| Compound | Symmetry | Functional | Result |
|---|---|---|---|
| Rh-Pd-Pt compound RhPd2Pt2 | C2/m | MACE-MPA-0 (machine-learned potential) | formation energy 0.0 eV per atom |
| Hg3Be5S7Se | P3m1 | BEEF-vdW | electron effective mass 0.24 electron masses |